Simulation summary

trigonal HgMg3Se3Te (P3m1, No. 156); B3LYP+SOC; volume 29.6 Å3/atom
L12 PtPd3 (Pm-3m, No. 221); optB86b-vdW; volume 15.0 Å3/atom
monoclinic In3AlSbAs3 (Pm, No. 6); r2SCAN+SOC; volume 28.5 Å3/atom
trigonal NiAu2AgIn (P3m1, No. 156); DFT-PBEsol; volume 17.9 Å3/atom